| Crystal | Case | Functional | Remark | Result |
|---|---|---|---|---|
| amorphous-phase InGaZnO4 | O atom (bonded to 1 In and 3 Zn; to 1 In and 2 Zn without the defect; 3.10 Å from the defect) at an O vacancy (charge +2; the missing O was bonded to 1 In and 2 Ga; nearest metals In at 2.1 Å, Ga at 2.6 Å, Ga at 2.7 Å, Ga at 2.8 Å and Zn at 3.0 Å) | LAK on r2SCAN geometries | such values missed their lab check; a learned potential made the glass; includes a lasting rearrangement of the glass | quadrupole coupling C_Q of ¹⁷O -3.67 MHz |
| amorphous In-Ga-Zn oxide (In:Ga:Zn = 10:1:1) | O atom (bonded to 4 In at 2.19 to 2.36 Å), defect-free, quenched sample 3 | HSE06 on r2SCAN geometries | such values missed their lab check; a learned potential made the glass | quadrupole coupling C_Q of ¹⁷O -1.64 MHz |
| a-In–Ga–Zn–O with cation ratio In:Ga:Zn = 2:1:2 | O atom (bonded to 1 In, 1 Ga and 1 Zn; to 2 In, 1 Ga and 1 Zn without the defect; 2.57 Å from the defect) at an O vacancy holding one H (charge -1; as H on metal; the missing O was bonded to 1 In, 1 Ga and 1 Zn; nearest metals Ga at 1.8 Å, Zn at 2.0 Å, In at 2.5 Å, Zn at 3.0 Å and Zn at 3.3 Å) | r²SCAN | such values missed their lab check; a learned potential made the glass; it may ionize in a larger cell; metals trap two of the electrons, and in HSE06 such forms are almost never as stable as charge +1; includes a lasting rearrangement of the glass | quadrupole coupling C_Q of ¹⁷O 4.92 MHz; field-gradient asymmetry η 0.66 |
| amorphous In-Zn oxide (In:Zn = 1:3) | O atom (bonded to 2 In and 2 Zn; 2.84 Å from the defect) at an O vacancy holding one H (charge +1; as H on metal; the missing O was bonded to 1 In and 3 Zn; nearest metals Zn at 1.9 Å, Zn at 1.9 Å, Zn at 2.5 Å, In at 2.7 Å and In at 3.3 Å) | r²SCAN | such values missed their lab check; a learned potential made the glass; the structure isn't a minimum in HSE06 | quadrupole coupling C_Q of ¹⁷O -2.21 MHz; field-gradient asymmetry η 0.31 |
| non-crystalline Ga-Zn oxide of metal composition Ga:Zn = 1:5 | O atom (neighbours Zn at 1.92 Å (which has 4 O), Zn at 1.93 Å (3 O), Zn at 2.00 Å (4 O), Zn at 2.03 Å (3 O); 2.46 Å from the defect) at an O vacancy holding one H (charge +1; as H on metal; the missing O was bonded to 4 Zn; nearest metals Zn at 1.7 Å, Zn at 2.1 Å, Zn at 2.7 Å, Zn at 2.7 Å and Ga at 3.2 Å) | r²SCAN | such values missed their lab check; a learned potential made the glass | quadrupole coupling C_Q of ¹⁷O -2.00 MHz; field-gradient asymmetry η 0.47 |
| non-crystalline In-Zn oxide of metal composition In:Zn = 1:5 | O atom (bonded to 3 In at 2.08 to 2.17 Å), defect-free quenched configuration #1 | r2SCAN with semicore states | such values missed their lab check; a learned potential made the glass | quadrupole coupling C_Q of ¹⁷O 3.38 MHz |
| a-In–Ga–Zn–O with cation ratio In:Ga:Zn = 1:1:2 | O atom (bonded to 1 In, 1 Ga and 1 Zn; 3.03 Å from the defect) at an O vacancy holding one H (charge -1; as H on metal; the missing O was bonded to 1 In and 2 Zn; nearest metals Zn at 1.9 Å, Zn at 2.3 Å, Zn at 2.9 Å, In at 2.9 Å and Zn at 3.3 Å) | LAK on r2SCAN geometries | such values missed their lab check; a learned potential made the glass; it may ionize in a larger cell; metals trap two of the electrons, and in HSE06 such forms are almost never as stable as charge +1; includes a lasting rearrangement of the glass | quadrupole coupling C_Q of ¹⁷O 3.73 MHz |
| amorphous In-Ga-Zn oxide (In:Ga:Zn = 5:1:6) | O atom (bonded to 1 In and 3 Zn; 1.71 Å from the defect) at interstitial H (charge -1; as a hydroxyl; nearest metals Zn at 2.1 Å, In at 2.4 Å, Zn at 2.5 Å, Zn at 2.6 Å and Zn at 2.9 Å) | LAK on r2SCAN geometries | such values missed their lab check; a learned potential made the glass; the structure isn't a minimum in HSE06; it may ionize in a larger cell; metals trap two of the electrons, and in HSE06 such forms are almost never as stable as charge +1; includes a lasting rearrangement of the glass | quadrupole coupling C_Q of ¹⁷O 2.49 MHz |